Simulation summary

| Crystal | Symmetry | Method | Near-Fermi-level density of states (DOS, window half-width ≈ 0.4 eV) [states/eV per atom] |
|---|---|---|---|
| TlWOI2Br2 | C2/m, No. 12 | DFT-r2SCAN | 0.514 |